BeTe (P42/mnm), -2% uniaxial strain along [110]; r²SCAN; softest optical mode frequency at q = 0 (negative if unstable): 21.81 cm^-1; ε∞ (isotropic average): 6.555; long-wavelength refractive index n∞ averaged over polarisation directions: 2.560; vs experimental value: unstrained BeTe (F-43m): refractive index 2.65 (at 589 nm); unstrained BeTe (zinc blende, F-43m): electronic permittivity 7 (298 K, infrared reflection)